When orthorhombic Rb$_{2}$Ag$_{2}$SnSe$_{4}$ in C222 is calculated with PET-MAD-S 1.6 (machine-learned potential), the lowest optical phonon at the zone centre (negative if imaginary) is 16.14 cm⁻¹.
We ran r2SCAN+D3(BJ) on monoclinic C$_{5}$H$_{10}$N$_{2}$O$_{6}$ in P2$_{1}$ (pressure: 2 GPa) and found that its lowest optical phonon at the zone centre (negative if imaginary) is 70.92 cm⁻¹.
When cubic TaW$_{2}$Cu in Fm$\bar{3}$m is calculated with PET-MAD-S 1.6 (machine-learned potential), the lowest optical phonon at the zone centre (negative if imaginary) is 92.23 cm⁻¹.
When monoclinic ScBi$_{3}$Al$_{2}$O$_{9}$ in C2/m is calculated with MACE-MPA-0 (machine-learned potential), the lowest optical phonon at the zone centre (negative if imaginary) is -206.0 cm⁻¹.
When trigonal ScAlSi$_{2}$ in P$\bar{3}$m1 is calculated with PET-OMat-S (machine-learned potential), the lowest optical phonon at the zone centre (negative if imaginary) is 110.3 cm⁻¹.
We ran LDA on orthorhombic CrSi$_{2}$ in Fddd and found that its lowest optical phonon at the zone centre (negative if imaginary) is 183.5 cm⁻¹.
We ran PET-MAD-S 1.6 (machine-learned potential) on hexagonal V$_{2}$CTe in P6$_{3}$/mmc and found that its lowest optical phonon at the zone centre (negative if imaginary) is 81.73 cm⁻¹.
When tetragonal EuMnAlIn$_{2}$ in P4/mmm is calculated with GGA-PBEsol, the lowest optical phonon at the zone centre (negative if imaginary) is 46.40 cm⁻¹.
When tetragonal CuPt$_{4}$Ni$_{3}$ in I4/mmm is calculated with GGA-PBEsol, the lowest optical phonon at the zone centre (negative if imaginary) is 81.37 cm⁻¹.
We ran MACE-MPA-0 (machine-learned potential) on trigonal BaRhO$_{6}$Br in P312 and found that its lowest optical phonon at the zone centre (negative if imaginary) is -114.7 cm⁻¹.
When monoclinic Nb$_{2}$WRu$_{4}$Co in C2/m is calculated with PET-OMat-S (machine-learned potential), the lowest optical phonon at the zone centre (negative if imaginary) is -25.77 cm⁻¹.
We ran MACE-MPA-0 (machine-learned potential) on tetragonal ScMn$_{3}$Cu$_{12}$ in P4/mmm (remark: not the ground state) and found that its lowest optical phonon at the zone centre (negative if imaginary) is 58.97 cm⁻¹.
We ran PET-OMat-S (machine-learned potential) on tetragonal Pd$_{4}$Ni in I4/mmm and found that its lowest optical phonon at the zone centre (negative if imaginary) is 86.88 cm⁻¹.
We ran PET-MAD-S 1.6 (machine-learned potential) on cubic Mg$_{4}$Hf$_{4}$Cu$_{3}$AgCd$_{4}$ in P$\bar{4}$3m and found that its lowest optical phonon at the zone centre (negative if imaginary) is 51.66 cm⁻¹.
When MnFe2MgN in P4/mmm is calculated with MACE-MPA-0 (machine-learned potential), the lowest optical phonon at the zone centre (negative if imaginary) is 110.7 cm⁻¹.
We ran vdW-DF-cx on Sn2PbCdSe4 in Cmmm and found that its lowest optical phonon at the zone centre (negative if imaginary) is 33.50 cm⁻¹.